First-principles data

Q: What does r2SCAN give for Cl on O's site next to a vacancy of O in monoclinic ZrO2 in P21/c (charge -1, on the O site with 3 Zr at 2.05 to 2.16 Å)?
A: The Bader charge of Zr (one atom 3.0 Å from the defect's centre) is 2.60 e, the Bader charge of O (mean over 2 atoms 3.1 Å from the defect's centre) is -1.37 e, the Bader charge of O (mean over 2 atoms 3.4 Å from the defect's centre) is -1.31 e, the Bader charge of O (one atom 3.6 Å from the defect's centre) is -1.37 e, the Bader charge of Zr (one atom 3.6 Å from the defect's centre) is 2.58 e and the Bader charge of O (one atom 3.8 Å from the defect's centre) is -1.31 e.